[r2SCAN+rVV10] O vacancy near the interface of amorphous Al2O3 on one-layer WSe2, interface 2, 4.9 Å into a-Al2O3, site CN = 3 (Al), εF at VBM of ML-WSe2, μ set by the O2 molecule (remark: one site in one model; not converged with the cell's size; a lower structure may be missing; not checked against measurements): ΔHf (q = +2) = 4.07 eV